Task: estimate the rev-vdW-DF2 result for the band of the bend of OH bonded to Hf (one mode per cell) at the reacting site before the step O-H* + HfCl4 → O-HfCl3* + HCl on amorphous HfO2 with 6.7 OH per nm² (1.2 nm² cell) (remark: such values missed their lab check in r2SCAN+rVV10; one small patch, and a learned potential made the glass).
Answer: ν̃_harm 818 cm^-1